Within DFT-r2SCAN, hafnium diffusion by exchange with a vacancy in elemental silver in Fm3̄m (on Ag's site, paired with a vacancy of Ag) is found to have a q_Bader(Hf) at the transition state of 1.61 e, a transition-state hafnium magnetic moment of 0 Bohr magnetons, a relaxation volume ΔV_rel at the transition state of -1.8 Å3 and a shortest Hf-Ag interatomic distance at the saddle point of 2.73 angstrom.

A surface Hf atom (bonded to 4 O, and to 2 O of the adsorbate; 0.8 Å below the adsorbate-free surface's top heavy atom) beside intact adsorbed CoCp(CO)2 on clean m-HfO₂(001) (coverage 0.95 per nm²) was studied in r2SCAN on r2SCAN+rVV10 geometries (remark: the surface is metastable, as it has a lower form; a bond of the surface opens; less sure, as electrons probably drifted into a level that the hole pulls down), where its final-state Bader charge of Hf, including the core-hole charge equals 2.73 e.